{"formula": "low quartz (SiO2)", "case": "defect pair of an interstitial hydrogen atom and oxygen-site fluorine, charge 0, atom: O with 2 Si at 1.59 to 1.60 Å, 2.4 Å from the defect", "xc": "HSE06 ΔSCF on r²SCAN geometries", "remark": "such values missed their lab check", "O 1s XPS chemical shift relative to the defect-free host [eV]": -0.23}
{"formula": "rock-salt MgO", "case": "defect pair of an interstitial hydrogen atom and magnesium-site aluminum, charge 0, atom: O with 1 Al at 1.79 Å and 4 Mg at 2.00 to 2.26 Å, 1.8 Å from the defect", "xc": "PBEsol ΔSCF on r²SCAN geometries", "remark": "such values missed their lab check", "O 1s XPS chemical shift relative to the defect-free host [eV]": -0.57}
{"formula": "InGaZnO4", "sg": "P2/m", "case": "defect pair of gallium-site tin and gallium-site aluminum, Ga and Zn ordered in rows, charge +1, atom: O with 1 Al at 1.83 Å, 1 Sn at 1.99 Å and 1 Zn at 2.03 Å, 1.8 Å from the defect", "xc": "PBEsol ΔSCF on r²SCAN geometries", "remark": "such values missed their lab check", "ΔEB(O 1s) relative to the same site in the perfect lattice [eV]": 0.65, "O 1s core-level shift with respect to the site-averaged pristine bulk value [eV]": 0.92}
{"formula": "hydroxylated monoclinic HfO2(-111) surface (2.3 terminal OH/nm², 2.3 bridging OH/nm²)", "case": "O atom (in F4HMoO; bonded to H and Mo, and to Hf of the surface) of the adsorbed product of the step O-MoF5* + H2O → O-MoF4(OH)* + HF (earlier: MoF6 binds at O-H and loses F as HF), surface concentration Γ = 0.76 nm⁻²", "xc": "HSE06 ΔSCF on r²SCAN+rVV10 geometries", "remark": "not checked against measurements; the product may have lower forms", "O 1s CLS relative to O coordinated to 2 H in an isolated H2O molecule [eV]": -2.16}
{"formula": "beta-Ga2O3", "case": "gallium-site tantalum, charge +2, on the Ga site with 6 O at 1.94 to 2.07 Å, atom: O with 2 Ga at 1.90 to 2.07 Å and 1 Ta at 1.92 Å, 1.9 Å from the defect", "xc": "r²SCAN ΔSCF", "remark": "such values missed their lab check", "ΔEB(O 1s) relative to the same site in the perfect lattice [eV]": 1.51, "O 1s core-level shift with respect to the site-averaged pristine bulk value [eV]": 1.29, "initial-state contribution to the O 1s core-level shift relative to the same site in the perfect crystal [eV]": 1.71, "screening contribution to the O 1s binding-energy shift with respect to the corresponding site in the pristine crystal [eV]": -0.20}
{"formula": "amorphous In-Ga-Zn oxide (In:Ga:Zn = 3:1:1)", "case": "O atom (neighbours Ga at 1.95 Å (which has 5 O), Zn at 2.00 Å (4 O), In at 2.10 Å (5 O), In at 2.35 Å (6 O)), defect-free, quenched sample 2", "xc": "LAK ΔSCF on r²SCAN geometries", "remark": "not checked against measurements; a learned potential made the glass", "EB(O 1s) − ⟨EB(O 1s, defect-free film)⟩ [eV]": 0.40}
{"formula": "gallium zinc oxide (amorphous, 2 Ga per 1 Zn)", "case": "O atom (of those within 4 Å) whose 1s level changes most at an O vacancy holding one H (charge +1)", "xc": "LAK ΔSCF on r²SCAN geometries", "remark": "not checked against measurements; a learned potential made the glass; without the cell's charged background, about 0.2 eV higher per unit of positive charge; some sites include a lasting rearrangement of the glass", "O 1s ⟨ΔEb⟩ over 6 sites (zero at the mean O binding energy of the film without defects) [eV]": 0.39, "O 1s core-level binding energy shift relative to the O average in the defect-free film (minimum over 6 sites) [eV]": -0.68, "highest O 1s core-level shift among 6 sites, relative to the mean O 1s binding energy of the defect-free film [eV]": 1.19}
{"formula": "gallium zinc oxide (amorphous, 1 Ga per 2 Zn)", "case": "O atom (neighbours Ga at 1.80 Å (which has 4 O), Zn at 2.02 Å (4 O), Zn at 2.02 Å (5 O)), quenched sample no. 2, free of defects", "xc": "HSE06 ΔSCF on r²SCAN geometries", "remark": "not checked against measurements; a learned potential made the glass", "EB(O 1s) − ⟨EB(O 1s, defect-free film)⟩ [eV]": -0.03}